First-principles data

Q: What does DFT-PBE give for double perovskite Sr2ZnWO6 in P2_1/c, no. 14?
A: The magnetic moment is 0.0 μB per atom.

Task: estimate the DFT-r2SCAN result for LiMgSbO4 in Imma, no. 74.
Answer: calculated minimum vertical gap between the valence and conduction bands 3.54 eV

Q: What does r²SCAN+U give for MgFe2F6 in Cmmm, no. 65?
A: The ΔH_f is -3.0 eV/atom.

Task: estimate the r²SCAN+rVV10 result for CsPt2Hg3 in P6/mmm, no. 191.
Answer: V/N 25 Å³ per atom

Q: What does the learned potential PET-MAD, at its own relaxed structure and not DFT's give for CsAgSbTe in P4/nmm?
A: The volume after relaxation with a machine learning potential is 35.95 Å³ per atom, the E_f (MLIP energies, MLIP-relaxed geometries) is -0.464 eV/atom and the energy relative to competing phases from a machine-learning potential at its own optimized geometries is 140 meV/atom.

Task: estimate the DFT-HSE06 result for ZnBe2MoN4 in Pc, no. 7.
Answer: calculated energy gap 3.2 eV

Task: estimate the DFT-r2SCAN result for Hg2AsF6 in Cmmm, no. 65.
Answer: density ρ 5.17 g/cm^3, formation energy ΔE_cp relative to the most competing phases 39 meV/atom, atomisation energy per atom 2.88 eV/atom and total DOS at the Fermi energy 0.05 per eV per atom

Task: estimate the DFT-r2SCAN result for β-ThCl4.
Answer: density ρ 4.48 g/cm^3, formation energy ΔE_cp relative to the most competing phases 10 meV/atom and atomisation energy per atom 4.74 eV/atom
Experimentally, it has a density of 4.6 g/cm³ (ThCl4 type, body-centred tetragonal, X-ray density, X-ray diffraction) and a cohesive energy of 4.75 eV per atom (heats of formation).

Q: What does DFT-r2SCAN give for NaLaTcO4 in Aem2, no. 39?
A: The magnetic moment is 0.0 μB per atom.

Q: What does DFT-r2SCAN give for NiHfN2 in P4/mmm, no. 123?
A: The V/N is 11 Å³ per atom.

Task: estimate the DFT-r2SCAN result for Li3Mn4O7 in R3, no. 146.
Answer: V/N 9 Å³ per atom

Q: What does DFT-r2SCAN give for LiTcPt2 in P-6m2, no. 187?
A: The ΔH_f is -0.3 eV/atom.